DFT results

Calculations on Bi3AsTe3(010) (space group P21/m) (8.6 Å thick layer) with PET-OMAD-S (machine-learned potential) yield a surface energy σ of 0.28 J/m^2.
With PBEsol+DMFT, we obtain for Pt2Ni(001) (space group I41/amd) (17.1 Å thick layer) a largest local d moment surviving at long times in the paramagnet of 0.616 Bohr magnetons, a max. instantaneous d moment of 1.081 Bohr magnetons and a ratio of the quasiparticle effective mass to the band mass of 1.606.
Calculations on Ca2HfIr3 (space group P63/mmc) with DFT (PBEsol) yield an E_f of -0.57 eV/atom.
Calculations on Ta on the Mo site (Ta_Mo) (site 1 of 2) in TiMo2VS8 (space group P3m1) (1/6 substitution) with MACE-MPA-0 (machine-learned potential) (remark: doubtful: it includes the strain energy of another functional's geometry) yield a substitution energy of -0.53 eV.
With rev-vdW-DF2, we obtain for Li2Mn3Te4 (space group Cm) (remark: doubtful: it includes the strain energy of another functional's geometry) an E_f of -0.24 eV/atom.
Calculations on the (100) surface of HfRhSi (space group Pnma) (12.9 Å film) with DFT-LDA yield an average DOS within approximately ±0.2 eV of the Fermi level of 0.634 states/eV per atom.
With r2SCAN meta-GGA, we obtain for Na3Ba2SrAsSb2 (space group Amm2) an E_f of -1.05 eV/atom.
With r2SCAN meta-GGA, we obtain for a thin (110)-oriented layer of V2MoPd (thickness ≈ 11 Å, Pt substituted for the outermost Pd) a work function Φ of 4.64 eV.